| compound | symmetry | case | method | remark | strong-absorption onset (α = 10 μm⁻¹) [eV] | spectral reflectance at 589 nm [%] | real refractive index (589 nm) | extinction coefficient at 589 nm | real refractive index (193 nm) | extinction coefficient at 193 nm |
|---|---|---|---|---|---|---|---|---|---|---|
| Li2LaYS4 | I-4m2 | - | HSE06 | - | 3.762 | 17.37 | 2.429 | 0.000 | 2.316 | 1.416 |
| hexagonal LaSeH | P-6m2 | - | SCAN | - | 3.310 | 23.93 | 2.915 | 0.000 | 2.351 | 2.418 |
| Al2GeS | I-42d | - | HSE06 | - | 2.747 | 28.73 | 3.310 | 0.004 | 1.820 | 2.314 |
| orthorhombic CS2 | Cmce | (001) plane strained biaxially by -2.4% | LDA | doubtful: it relaxed to a cell whose proportions differ from the given one's by over 8% | 2.575 | 27.13 | 3.174 | 0.000 | 1.744 | 0.245 |